Computed values

the bands' velocities (r²SCAN, with PBEsol's spin-orbit correction) run on Li2Y2MgHfZr2N7 (R3m), spin-orbit: if heavy finished: unscreened plasma frequency (r2SCAN, spin-orbit corrected where applicable) = 2.94 eV